Within HSE06 ΔSCF on r2SCAN geometries, a Zn atom (neighbours O at 1.93, 1.94, 1.94 and 2.05 Å; nearest metal Zn at 3.06 Å) in low-density a-InGaZnO4 (ρ = 5.53 g/cm³) (quenched sample no. 5, free of defects) (remark: not checked against measurements; a learned potential made the glass) is found to have a Zn 2p chemical shift in binding energy, referenced to the average of all Zn sites in the defect-free film of -0.25 eV.